DFT results

DD-RSH-CAM predicts that C_i in monoclinic As2Se3 (remark: a lower state may be missing; this method missed its lab check on levels) has a no-phonon line energy for hole trapping by the defect in charge state -1 of 1.26 eV, a relaxation energy for hole capture in charge state -1 of 0.34 eV, an emission peak energy for radiative hole capture in charge state -1 of 0.92 eV and a free-to-bound emission linewidth at 300 K (hole capture in charge state -1) of 0.34 eV. r2SCAN with HSE06 band edges predicts that Al_i in diamond cubic Si (remark: a charge may not be stable; a lower state may be missing) has a zero-phonon transition energy for electron capture by the q = +2 defect of 0.90 eV, an E_rel (e⁻ capture at q = +2) of 0.02 eV and a luminescence band width at 300 K for capture of an electron by the defect with charge +2 of 0.08 eV. DD-RSH-CAM gives Ta_i in 3R-MoS2 (R3m) (remark: a lower state may be missing; a less sure level; a charge may not be stable; this method missed its lab check on levels) a zero-phonon transition energy for electron capture by the q = +2 defect of 0.71 eV, an E_rel (e⁻ capture at q = +2) of 0.06 eV, a luminescence band maximum for radiative capture of an electron by the defect with charge +2 of 0.65 eV and a luminescence band width at 300 K for capture of an electron by the defect with charge +2 of 0.13 eV. DFT-HSE06 predicts that Ar_i in rhombohedral BaTiO3 (remark: the carriers may be the host's own; a lower state may be missing; the guest may have taken a host atom's site; a charge may not be stable; this method missed its lab check on levels) has a zero-phonon transition energy for electron capture by the q = +3 defect of 3.44 eV, an E_rel (e⁻ capture at q = +3) of 1.21 eV, an average phonon energy for electron capture in charge state +3 of 110 meV, a classical electron capture barrier for charge state +3 of 1.02 eV, a luminescence band maximum for radiative capture of an electron by the defect with charge +3 of 2.23 eV and a luminescence band width at 300 K for capture of an electron by the defect with charge +3 of 0.87 eV. r2SCAN with HSE06 band edges predicts that C_Al in ordered Ga0.125Al0.875N (Cm) (ordered alloy, Wyckoff position 4b, coordinated by 4 N at an average distance of 1.89 Å) (remark: this method missed its lab check on levels) has a no-phonon line energy for hole trapping by the defect in charge state 0 of 3.68 eV, a relaxation energy for hole capture in charge state 0 of 1.07 eV, an average phonon energy for hole capture in charge state 0 of 72 meV, a HR factor S, lower limit (h⁺ capture, charge state 0) of 14.8, a classical barrier ΔEb for non-radiative hole capture in the 0 charge state of 1.59 eV and a free-to-bound emission linewidth at 300 K (hole capture in charge state 0) of 0.70 eV. r2SCAN with HSE06 band edges gives Cu_i in cubic SrTiO3 (remark: a lower state may be missing) a zero-phonon transition energy for electron capture by the q = +3 defect of 2.09 eV, an E_rel (e⁻ capture at q = +3) of 0.97 eV, an average phonon energy for electron capture in charge state +3 of 78 meV, a S (Huang–Rhys, lower bound) for e⁻ capture at q = +3 of 12.5, a classical electron capture barrier for charge state +3 of 0.32 eV and a luminescence band width at 300 K for capture of an electron by the defect with charge +3 of 0.68 eV. r2SCAN with HSE06 band edges gives Sc_C in C (Fd-3m) (remark: this method missed its lab check on levels) a zero-phonon transition energy for electron capture by the q = 0 defect of 3.12 eV, an E_rel (e⁻ capture at q = 0) of 0.30 eV, an average phonon energy for electron capture in charge state 0 of 83 meV, a classical electron capture barrier for charge state 0 of 6.73 eV and a luminescence band width at 300 K for capture of an electron by the defect with charge 0 of 0.38 eV. DFT-HSE06 predicts that Rh_B in h-BN has a no-phonon line energy for hole trapping by the defect in charge state -1 of 3.75 eV, a relaxation energy for hole capture in charge state -1 of 0.64 eV, an average phonon energy for hole capture in charge state -1 of 98 meV, a HR factor S, lower limit (h⁺ capture, charge state -1) of 6.5, a classical barrier ΔEb for non-radiative hole capture in the -1 charge state of 3.78 eV and an emission peak energy for radiative hole capture in charge state -1 of 3.11 eV.